Computed values

At the SevenNet-l3i5 (machine-learned potential) level, AlAu₆La₂ (#164) shows a volume per atom of 22 Å3/atom. At the PET-OMAD-S (machine-learned potential) level, Ir₄Ta₂ScYP₄ (#6) shows a shear modulus (VRH average) of 50.56 GPa, a Young's modulus E in the Hill approximation of 137.4 GPa, a maximum zone-centre phonon frequency ω_max of the modelled cell of 322.0 cm^-1, a Poisson's ratio (Hill) of 0.359, a polycrystalline longitudinal sound velocity of 4.602 km s⁻¹ and a transverse acoustic velocity vT in polycrystalline form of 2.159 km s⁻¹. According to HSE, Se substituting for Te (next to 3 Ca and 3 La) in CaLa3Te4 (P63/mmc) (12.5% Se) has a density of electronic states g(E) within roughly 0.4 eV on either side of the Fermi level of 0.442 states/eV per atom. According to BEEF-vdW, a neutral Y vacancy in AlSc₂YC (#123) (30-atom cell, μi = μi(pure element)) (remark: doubtful: it includes the strain energy of another functional's geometry) has a formation energy of 4.4 eV. According to GGA-PBEsol, the (110) surface of RbAuC2 (P4/mmm) (6.3 Å film) has an ionisation energy of 4.7 eV. According to MS1, As substituting for N (site 1 of 4) in In₇ScN₈ (#12) (1/16 substitution) (remark: doubtful: it includes the strain energy of another functional's geometry) has a substitution energy E_sub of 2.8 eV. According to GGA-PBEsol, a neutral interstitial H atom in AlCo₆Ta (#187) (supercell of 24 atoms) has a density of electronic states g(E) within roughly 0.4 eV on either side of the Fermi level of 1.210 states/eV per atom, a spin polarization around the Fermi energy of -39.66 %, a M_tot per cell of 15.13 μB and a max. atomic spin moment ms of 1.025 μB. At the r²SCAN level, La4Pd2Sn5 (C2/m) shows a density of electronic states g(E) within roughly 0.4 eV on either side of the Fermi level of 0.470 states/eV per atom. At the GGA-PBEsol level, Mg₂SiO₄ (dimagnesium silicate) (#70) shows a formation energy of -2.8 eV/atom. Experiment gives Mg2SiO4 (forsterite, Pnma) a formation enthalpy of -2178.5 kJ/mol, or -3.2255 eV/atom (298 K). At the LDA level, the (110) face of Sn₃AsTe₂ (#139) (thickness t = 6.1 Å) shows a workfunction of 4.6 eV. According to HSE, a (0001)-oriented film of Nb₂Ta₂Hf (roughly 10 angstroms thick, using the ordered phase's crystallographic axes) has a density of electronic states g(E) within roughly 0.2 eV on either side of the Fermi level of 0.959 states/eV per atom. According to GGA-PBEsol, Sn substituting for Sb in ScSbO₄ (#109) (1/4 substitution) has a substitution energy E_sub of 1.0 eV. According to HSEsol, the (11-20) face of GeSi₅C₂ (#156) (thickness t = 8.4 Å) (remark: doubtful: this k-mesh is coarse for a metal) has an ionisation energy of 4.8 eV. At the rVV10 level, Co substituting for Ni in NiSrGe₃ (#107) (1/5 substitution) (remark: doubtful: it includes the strain energy of another functional's geometry) shows a substitution energy E_sub of 0.3 eV. According to r2SCAN+D3(BJ), Ga₇In (#139) (remark: doubtful: the cell and its end members may not have kept one structure) has a ΔH_mix from the I4/mmm end members In and Ga of 30.90 meV/atom. According to WC, the (111) surface of L12 Pt3Sn (Pm-3m) (9.3 Å film) has a density of electronic states g(E) within roughly 0.2 eV on either side of the Fermi level of 0.838 states/eV per atom.